Task: estimate the HSE06 result for BaGa$_{2}$O$_{4}$ (barium gallate) (P6$_{3}$).
Answer: theoretical energy gap 4.88 eV

Q: What does r2SCAN give for the (111) Ta$_{4}$SiB surface (P4/mcc)?
A: The surface energy γ is 3.25 J/m².

Q: What does G0W0 from r²SCAN give for BaPt$_{2}$Al (Pnma) (start: r²SCAN)?
A: The excited-electron lifetime at 2 eV from one-shot GW is 7.6 fs, the electron IMFP at 2 eV (G0W0) is 2.8 nm, the G0W0 quasiparticle lifetime of holes 2 eV below the Fermi level is 8.5 fs, the inelastic scattering length of holes at 2 eV in the G0W0 approximation is 0.8 nm and the electron IMFP at 5 eV (G0W0) is 0.8 nm.

Task: estimate the r2SCAN result for HfZr$_{4}$N$_{4}$ (C2/m).
Answer: atomic volume 13.3 Å³/atom

Q: What does r²SCAN+U give for Y2VO5 (C2/c)?
A: The formation energy is -3.40 eV/atom.

Task: estimate the r2SCAN result for the (102) surface of Hf3InO (Cmcm).
Answer: surface energy γ 1.65 J/m²

Task: estimate the r2SCAN result for Ho$_{3}$PS$_{2}$ (Immm).
Answer: formation energy -2.20 eV/atom

Task: estimate the r2SCAN result for Pb$_{2}$TiO$_{4}$ (P4$_{2}$/mbc).
Answer: atomic volume 16.2 Å³/atom

In experiments on CaHfO3 (Pnma), the formation enthalpy is -433 kcal/mol (298 K).
Q: What does r2SCAN give for perovskite calcium hafnate?
A: The formation energy is -3.68 eV/atom.

Q: What does r2SCAN give for the (011) NaAg$_{2}$GaF$_{6}$ surface (P2$_{1}$/c)?
A: The surface energy γ is 0.51 J/m².

Task: estimate the r²SCAN+DMFT at 600 K with no U on the anions, paramagnetic, at long wavelengths result for SrV$_{2}$O$_{6}$ (strontium metavanadate) (Pnma).
Answer: n(ω→0) from DMFT 2.25

Q: What does Boltzmann equation in r²SCAN give for BeZnSi2As4 (I-4)?
A: The coherence fraction κ$_{C}$/(κ$_{P}$ + κ$_{C}$) at room temperature from r2SCAN BTE calculations is 0.15 %, the highest-to-lowest directional ratio of lattice thermal conductivity κ$_{l}$ at room temperature obtained by solving the BTE with r2SCAN force constants is 1.11, the κ$_{lat}$ along the lowest-conductivity axis (T = 300 K, BTE, r²SCAN) is 36.45 W/m·K, the mean relative spectral width of the phonon modes at room temperature from Boltzmann transport theory at the r²SCAN level is 0.41 %, the r2SCAN BTE lattice thermal conductivity at room temperature, averaged over x, y and z is 39.22 W/m·K and the isotropically averaged lattice contribution to the thermal conductivity for a crystallite size of 20 nm at room temperature (DFT, r2SCAN) is 4.42 W/m·K.

Task: estimate the r²SCAN+rVV10 result for KTmS$_{2}$ (R$\bar{3}$m).
Answer: D$_{calc}$ 4.59 g/cc and energy above the convex hull of competing phases -223 meV atom⁻¹

Task: estimate the r2SCAN result for CoNb$_{3}$S$_{6}$ (P6$_{3}$22).
Answer: G 62 GPa and modulus of elasticity 151 GPa

Q: What does HSE06 give for KSrPO$_{4}$ (potassium strontium phosphate) (Pnma)?
A: The theoretical energy gap is 7.23 eV.

Task: estimate the r²SCAN with independent particles and HSE06's gap, where absorption reaches 1 per μm result for Bi3SbTe6 (R3m) (remark: by direct transitions alone, 0.16 eV above the indirect gap).
Answer: threshold energy hν for an absorption coefficient of 1 per micron 1.15 eV

Measurements on Nd2O3 (C-form, Ia-3) find an optical gap of 4.0 eV (film, 298 K, UV absorption edge).
Task: estimate the HSE06 result for Nd$_{2}$O$_{3}$ (neodymium(III) oxide) (R$\bar{3}$c) (remark: 4f levels left out).
Answer: theoretical E$_{g}$^dir 5.65 eV

Q: What does r²SCAN+rVV10 give for RbMgSbO$_{4}$·6H$_{2}$O (Pmn2$_{1}$)?
A: The net magnetic moment μ is 0.00 μB/atom.

Q: What does r²SCAN+rVV10 give for GeSb$_{2}$Te$_{4}$ (GST124) (R3m)?
A: The net magnetic moment μ is 0.00 μB/atom.

Task: estimate the HSE06 result for AgAl$_{5}$S$_{8}$ (F$\bar{4}$3m).
Answer: theoretical E$_{g}$^dir 2.43 eV

Q: What does r2SCAN give for the (111) surface of Na2ZnO2 (P21/c)?
A: The surface energy γ is 0.73 J/m².

Task: estimate the Boltzmann equation in the hybrid HSE06 result for BaGa$_{2}$As$_{2}$O$_{7}$ (R32).
Answer: HSE06 mean relative line width of the phonon modes at room temperature from the Peierls-Boltzmann equation 28.72 %

Task: estimate the r2SCAN result for Sc$_{5}$HfN$_{4}$ (C2/m).
Answer: r2SCAN plasma frequency 2.70 eV, electrical resistivity of a square nanowire 8 nm wide at room temperature (r2SCAN) 30.5 μΩ cm, phonon-limited resistivity at 77 K from the Ziman formula (r2SCAN) 2.02 μΩ cm, τ$_{Drude}$ (300 K, r2SCAN) 19.5 fs, temperature coefficient of the phonon-limited resistivity at room temperature in r2SCAN 0.465 % per K and ratio of the largest to the smallest principal resistivity calculated with r2SCAN 3.53

Task: estimate the Boltzmann equation in r²SCAN+U result for Cu2Mg(PO4)2 (P21/c) (temperature: 300) (remark: without scattering by spins).
Answer: κ$_{l}$,avg at room temperature from r²SCAN+U 2.30 W/m·K, κ$_{lat}$ along the lowest-conductivity axis (T = 300 K, BTE, r²SCAN+U) 1.96 W/m·K and lattice thermal conductivity anisotropy κ$_{max}$/κ$_{min}$ at room temperature (r2SCAN+U, BTE) 1.38